{"formula": "amorphous InGaZnO4 of low density (5.24 g/cm³)", "case": "Ga atom (bonded to 4 O at 1.82 to 1.89 Å), defect-free, quenched sample 8", "xc": "r²SCAN with semicore states", "remark": "such values missed their lab check; a learned potential made the glass", "⁷¹Ga NMR quadrupolar coupling parameter C_Q [MHz]": 12.3}